DD-PBE0 on HSE06 geometries gives the point defect Mn_Si in Si (charge 0, spin 3/2, about C3v symmetry, nucleus: Si with 4 Si at 2.34 to 2.36 Å, 5.92 Å from the atom with the most spin, mean of 3 alike) (remark: may be spin-contaminated) a ∫(ρ↑ − ρ↓) dV over the atom's Voronoi cell of 0.010 electrons.